Calculated properties

r2SCAN meta-GGA gives InAl4Sb4P in Cm a calculated density of 4.337 g/cm3, a mean NN distance of 2.577 Å, a lattice parameter a of 14.27 Å, a unit-cell edge length b of 4.318 Å, a c of 10.59 Å and a ∠(a, c) of the conventional cell of 119.6 °.
PBEsol+DMFT predicts that TaPd in P4/mmm, #123 has a calculated bandgap of 0.00 eV.